| Formula | Space group | Case | Functional | Remark | Result |
|---|---|---|---|---|---|
| MgHgZnS3 | Imm2 | (010) surface, 6.0 Å film | DFT-LDA | doubtful: it includes the strain energy of another functional's geometry | surface energy 0.65 J/m² |
| TiMo3S6Se2 | Pm | neutral Mo vacancy (site 3 of 3), 24-atom cell, from the pure elements | HSE06+D3(BJ) | doubtful: it includes the strain energy of another functional's geometry | formation energy 6.70 eV |
| BaTeSe₂ | P4mm | - | DFT-LDA | - | density of states within about 0.4 eV of the Fermi level 0.265 states/eV per atom |
| Ba₃Ag₄Sn₂ | C2/m | - | DFT-LDA | - | density of states within about 0.2 eV of the Fermi level 0.697 states/eV per atom |
| AgAl3 | Pmmn | (010) surface, 4.0 Å film | r²SCAN+rVV10 | doubtful | density of states within about 0.2 eV of the Fermi level 0.502 states/eV per atom |
| CsGaBiH | P3m1 | - | r2SCAN meta-GGA | without LO-TO splitting | highest zone-center phonon frequency 1600 cm⁻¹ |
| CuZnHgBSe₄ | C2 | - | HSE06 hybrid DFT | - | theoretical band gap 1.25 eV |
| Mg₂RhSi | P6₃/mmc | (101̄0) face, 10.8 Å thick film | r²SCAN+rVV10 | - | surface energy 1.88 J/m² |
| RhPdBi₄ | P4/mmm | (1 0 1) face, 11.6 Å thick film | DFT (PBEsol) | - | surface energy 0.67 J/m² |
| Mg2Ga3AlO8 | C2/m | neutral O vacancy (next to 2 Ga and 2 Mg), 28-atom cell | r2SCAN meta-GGA | - | theoretical widest gap near the Fermi level 2.066 eV; theoretical gap between filled and empty levels 2.066 eV |
| orthorhombic SrCuO₂ | - | Al_Cu, 1 in every 8 substituted | r2SCAN meta-GGA | - | lattice constant a 3.575 Å; lattice constant b 16.09 Å; lattice constant c 3.984 Å; mean distance from the doped site to its 4 nearest neighbours 1.798 Å; change in volume per atom 0.548 % |
| YInI₆ | C2 | sheet, layer count 2 | MS1 | - | ionization potential 6.72 eV |
| Hf₂IrPd | C2/m | - | DFT (PBEsol) | - | density of states within about 0.2 eV of the Fermi level 0.662 states/eV per atom |
| ScCoCuIn | F4̄3m | (1 1 0) face, 4.4 Å thick film | HSE06 hybrid DFT | - | net magnetic moment 0.49 μB per atom |
| NbMoS₂Se₂ | P6̄m2 | neutral V_Se, 24-atom host supercell | GFN1-xTB (tight binding) | doubtful: it relaxed to a cell whose proportions differ from the given one's by over 8% | density of states within about 0.4 eV of the Fermi level 0.610 states/eV per atom |
| Fe₂Co₃Ni₃ | P1̄ | - | HISS | - | density of states within about 0.4 eV of the Fermi level 0.238 states/eV per atom; spin polarisation near the Fermi level -16.29 %; largest spin moment on one atom 3.180 μB |